DFT results

compound	space group	case	functional	theoretical direct gap Eg,dir [eV]
C18H14O2S2	P-1	-	PBEsol+D3(BJ)	1.087
CdGeBr4	C2/m	-	GW (G0W0@HSE06)	4.359
Zn3Mg2S2Te3	R3m	-3% axial strain along [1-100] at fixed cross-section	DFT-PBEsol	0.528
HgAuCsSe2	Cmme	-	DFT-HSE06	2.438